Computed values

At the HSE06 hybrid DFT level, Te on Si's site in diamond cubic Si (Fd-3m) (charge +1, 1 unpaired electron) (remark: from a small supercell, whose images affect the defect strongly) shows a minimum principal value of the onsite force-constant tensor Φ_ii of the tellurium atom of 8.9 eV/Å², a middle eigenvalue of the on-site force-constant matrix of Te of 8.9 eV/Å² and a Te self-force constant along the stiffest principal axis of 9.7 eV/Å².